First-principles data

We ran DFT-HSE06 on Ba6AlGaO10 (I-42m) and found that its formation energy from the elements is -2.40 eV atom⁻¹.

When GaAlP2 (P3m1) is calculated with GFN1-xTB (tight binding), the V/N is 21.9 A^3/atom.

When AlN (aluminium nitride) (P4$_2$/mnm, no. 136) (biaxially strained by -1% in the (110) plane) is calculated with MEAM (force field) (remark: doubtful: it relaxed to a cell whose proportions differ from the given one's by over 8%), the strain energy is 2.663 meV per atom and the average in-plane normal stress (+ tensile, − compressive) is -3.975 GPa.

When NiAlP (P4/nmm, no. 129) is calculated with DFT-r2SCAN, the DOS within ~0.2 eV of E$_F$ is 0.103 states/eV per atom, the ħω_p (directional average) is 1.778 eV, the bare in-plane plasma frequency ω$_p$,ab is 1.795 eV, the Drude plasma frequency for light polarized along c is 1.743 eV, the product of resistivity and electron mean free path, averaged over directions is 71.69 10⁻¹⁶ Ω m² and the ab-plane ρ × λ is 74.40 10⁻¹⁶ Ω m².

We ran TASK on ordered In$_{0.25}$Al$_{0.75}$N (R3m, no. 160) (biaxially strained by +3.6% in the (0001) plane) and found that its calculated direct gap E$_g$,dir is 2.497 eV.

We ran DFT-r2SCAN on InAcS$_2$ (P2$_1$/m, no. 11) and found that its D$_{calc}$ is 6.418 g/cm³, its average nearest-neighbor distance is 2.786 Å, its unit cell dimension a is 6.065 Å, its unit-cell parameter b is 4.494 Å, its lattice parameter c is 8.211 Å and its lattice angle β of the conventional cell is 110.2 deg.

When SiSSe (C2/m, no. 12) is calculated with HSE06+D3 (remark: without LO-TO splitting), the highest-frequency Γ mode without LO–TO splitting is 590 cm-1.

When Cu$_2$SiS$_3$ (Cmc2$_1$, no. 36) (biaxially strained by +2.25% in the (010) plane, cell otherwise fixed) is calculated with DFT-r2SCAN, the static ε$_r$ is 10.0.